Q: What does GGA-PBEsol give for Sr5Ta4O15 (P-3m1)?
A: The E_form is -3.13 eV per atom.

Q: What does HSE06 give for a neutral vacant Sn site (Va_Sn) (9-fold site) in Y3NiSn5 (P31m) (supercell size: 27 atoms, reference: pure elements) (remark: doubtful: it includes the strain energy of another functional's geometry)?
A: The formation enthalpy is 0.62 eV.

Q: What does PBEsol+D3(BJ) give for AuF2 (Cmce)?
A: The D(E) averaged from about 0.4 eV below to about 0.4 eV above EF is 0.404 states/eV per atom.

Q: What does GGA-PBEsol give for InGa2B2Sb5 (R3m)?
A: The calculated E_gap is 0.00 eV.